{"formula": "PdRaI₆", "sg": "R3̄m", "xc": "GGA-PBEsol", "density of electronic states g(E) within roughly 0.2 eV on either side of the Fermi level [states/eV per atom]": 0.305, "G_VRH [GPa]": 9.25, "VRH Young's modulus [GPa]": 24.07, "second-order elastic constant C11 [GPa]": 24.32, "second-order elastic constant C12 [GPa]": 12.62, "second-order elastic constant C13 [GPa]": 19.48}
{"formula": "Y₂Cl₃I₃", "sg": "P6̄", "xc": "HSE06 hybrid DFT", "remark": "doubtful: it includes the strain energy of another functional's geometry", "formation energy per atom [eV atom⁻¹]": -2.01}
{"formula": "Zn₂HgCdTe₄", "sg": "Cm", "xc": "GGA-PBEsol", "θ_D from the mean sound velocity [K]": 176.1}
{"formula": "Al₂Fe₇", "sg": "P3̄m1", "case": "+3.6% (0001) biaxial strain, out-of-plane dimension fixed", "xc": "HSE12s", "calculated bandgap [eV]": 0.00}
{"formula": "Ru₂MoNb₃", "sg": "Cmmm", "case": "-0.75% (001) biaxial strain", "xc": "r2SCAN meta-GGA", "density of electronic states g(E) within roughly 0.2 eV on either side of the Fermi level [states/eV per atom]": 0.676, "E(ε) − E(0) [meV atom⁻¹]": 2.406, "mean in-plane stress (negative in compression) [GPa]": -3.155}
{"formula": "Os₃Ti₂P₂", "sg": "R3m", "xc": "r2SCAN meta-GGA", "lowest Γ-point phonon frequency excluding acoustic modes (imaginary reported as negative) [1/cm]": 104.2}
{"formula": "AsSeI", "sg": "P3m1", "xc": "r2SCAN+D3(BJ)", "directionally averaged hole effective mass (harmonic mean) [m0]": 0.567}
{"formula": "CdAg₂GeTe₂Se₂", "sg": "C2", "case": "+0.75% (100) biaxial strain", "xc": "GW (G₀W₀@r2SCAN)", "calculated min. direct gap [eV]": 0.589}
{"formula": "Pt₂Os", "sg": "P3̄m1", "xc": "BEEF-vdW", "calculated bandgap [eV]": 0.00}
{"formula": "CuAg₅", "sg": "Pmmm", "xc": "HSE06 hybrid DFT", "formation energy per atom [eV atom⁻¹]": 0.04}
{"formula": "V₂CGe", "sg": "R3m", "xc": "HSE06 hybrid DFT", "remark": "doubtful: it includes the strain energy of another functional's geometry", "relative energy E_rel (reference: P63/mmc structure) [meV atom⁻¹]": 32.89}
{"formula": "BiGaO3", "sg": "R-3", "xc": "HSE06+D3(BJ)", "mean atomic volume [Å³ per atom]": 14.2}
{"formula": "ZnIn3AsTe4", "sg": "P1", "xc": "GGA-PBEsol", "remark": "without LO-TO splitting", "ω_max(Γ) [1/cm]": 221}
{"formula": "Ga₃ZnTi₂", "sg": "R3̄m", "xc": "r2SCAN meta-GGA", "formation energy per atom [eV atom⁻¹]": -0.37}
{"formula": "LuFrSe₂", "sg": "R3̄m", "case": "+1.6% (101̄0) biaxial strain", "xc": "SCAN+rVV10", "calculated min. direct gap [eV]": 2.120}
{"formula": "Sn₂GeSe₃", "sg": "P3m1", "case": "+1.6% (112̄0) biaxial strain", "xc": "DFT-LDA", "mean atomic volume [Å³ per atom]": 24.8}